Computed values

an unsupported 6-cation-layer HfO2 (001) slab cleaved from the centrosymmetric orthorhombic Pbcn phase (indices for (a, b, c) = (4.9, 5.7, 5.2) Å, 1 H2O(ads) per 28 Å² on each side) was studied in r2SCAN+rVV10 (remark: not checked against measurements), where its interlayer separation Δz between cation planes 1 and 2 (plane 1 at the surface, two-face average) equals 2.618 Å, its interlayer separation Δz between cation planes 2 and 3 (plane 1 at the surface, two-face average) equals 2.606 Å and its interlayer separation Δz between cation planes 3 and 4 (plane 1 at the surface, two-face average) equals 2.600 Å.

a slab model of the tetragonal Hf0.5Zr0.5O2 (112) surface (P42/nmc, free-standing, 8 cation layers) (indexing cell: 3.6 × 3.6 × 5.2 Å, cation order: alternating Hf/Zr planes, biaxial strain: -1.5%, adsorbates: none) was studied in r2SCAN+rVV10 (remark: not checked against measurements), where its interlayer separation Δz between cation planes 1 and 2 (plane 1 on the higher-vacuum-level side) equals 1.565 Å, its interlayer separation Δz between cation planes 2 and 3 (plane 1 on the higher-vacuum-level side) equals 1.968 Å, its interlayer separation Δz between cation planes 3 and 4 (plane 1 on the higher-vacuum-level side) equals 1.851 Å, its interlayer separation Δz between cation planes 4 and 5 (plane 1 on the higher-vacuum-level side) equals 1.812 Å, its interlayer separation Δz between cation planes 5 and 6 (plane 1 on the higher-vacuum-level side) equals 1.867 Å and its interlayer separation Δz between cation planes 6 and 7 (plane 1 on the higher-vacuum-level side) equals 1.955 Å.

a free-standing (100) film of 6 cation layers cut from brookite (Pbca) TiO2 (indexed on a 9.2 × 5.4 × 5.1 Å cell, with 1 × (O replaced by 2 F) on each face per 28 Å² cell) was studied in r2SCAN+rVV10 (remark: not checked against measurements), where its interlayer separation Δz between cation planes 1 and 2 (plane 1 at the surface, two-face average) equals 2.336 Å, its interlayer separation Δz between cation planes 2 and 3 (plane 1 at the surface, two-face average) equals 2.217 Å and its interlayer separation Δz between cation planes 3 and 4 (plane 1 at the surface, two-face average) equals 2.347 Å.

a free-standing (100) film of 5 cation layers cut from polar orthorhombic (Pca21) ZrO2 (polar axis c, bare) was studied in r2SCAN+rVV10 (remark: not checked against measurements; it may have no barrier to the lower form; only metastable), where its interlayer separation Δz between cation planes 1 and 2 (plane 1 at the surface, two-face average) equals 2.670 Å and its interlayer separation Δz between cation planes 2 and 3 (plane 1 at the surface, two-face average) equals 2.664 Å.

Within r2SCAN+rVV10, a β-Ga2O3(-201) slab in vacuum (6 cation layers, bulk space group C2/m) (indexed on a 12.2 × 3.0 × 5.8 Å cell, 2×1 cell, with 1 × (O replaced by 2 F) on each face per 45 Å² cell) (remark: not checked against measurements) is found to have an interlayer separation Δz between cation planes 1 and 2 (plane 1 at the surface, two-face average) of 1.671 Å, an interlayer separation Δz between cation planes 2 and 3 (plane 1 at the surface, two-face average) of 2.901 Å and an interlayer separation Δz between cation planes 3 and 4 (plane 1 at the surface, two-face average) of 1.849 Å.

a substrate-free film with 5 layers of cations cut parallel to (010) from a theta-phase Al2O3 crystal (C2/m) (indexing cell: 11.8 × 2.9 × 5.6 Å, adsorbates: none) was studied in r2SCAN+rVV10 (remark: not checked against measurements; it may have no barrier to the lower form; only metastable), where its interlayer separation Δz between cation planes 1 and 2 (plane 1 on the higher-vacuum-level side) equals 1.604 Å, its interlayer separation Δz between cation planes 2 and 3 (plane 1 on the higher-vacuum-level side) equals 1.336 Å, its interlayer separation Δz between cation planes 3 and 4 (plane 1 on the higher-vacuum-level side) equals 1.658 Å and its interlayer separation Δz between cation planes 4 and 5 (plane 1 on the higher-vacuum-level side) equals 1.056 Å.